{"compound": "Mo₆V(0001) slab", "space_group": "R-3m, no. 166", "system": "18.8 Å slab", "method": "DFT-HSE06", "computed band gap E_g [eV]": 0.00}
{"compound": "HgCd₃Se₄(110) slab", "space_group": "Pmn2₁, no. 31", "system": "11.3 Å slab", "method": "HISS", "computed band gap E_g [eV]": 2.20}
{"compound": "SnPb₄SSe₄(11-20) slab", "space_group": "R3m, no. 160", "system": "4.3 Å slab", "method": "DFT-PBEsol", "computed band gap E_g [eV]": 1.39}
{"compound": "NaRhS2", "space_group": "P-3m1", "system": "(11-20) surface, 10.8 Å film", "method": "r2SCAN+rVV10", "computed band gap E_g [eV]": 0.51}
{"compound": "La3Co3Sb", "space_group": "P63/m", "method": "DFT-HSE06", "computed band gap E_g [eV]": 0.00}
{"compound": "WCo2Ni", "system": "(100) film, about 9 Å thick ({110} on the underlying tetragonal axes)", "method": "DFT (LDA)", "computed band gap E_g [eV]": 0.00}
{"compound": "ThNa₂As₂(10-11) slab", "space_group": "P-3m1, no. 164", "system": "10.3 Å slab", "method": "HISS", "computed band gap E_g [eV]": 0.64}
{"compound": "Ag2BrI", "space_group": "P63mc", "system": "sheet, 3 layers", "method": "PBE0@PBE", "computed band gap E_g [eV]": 2.72}
{"compound": "ZnIr₃", "space_group": "P-6m2, no. 187", "method": "DFT (LDA)", "computed band gap E_g [eV]": 0.00}
{"compound": "InIr₂Ca₂(100) slab", "space_group": "P4/mbm, no. 127", "system": "6.9 Å slab", "method": "DFT-HSE06", "computed band gap E_g [eV]": 0.00}
{"compound": "RhLaPF", "space_group": "P4/nmm, no. 129", "method": "DFT-r2SCAN", "computed band gap E_g [eV]": 0.00}
{"compound": "Ca2Pd3Sb", "space_group": "P63/mmc", "system": "(10-10) surface, 14.5 Å film", "method": "HSE12s", "computed band gap E_g [eV]": 0.00}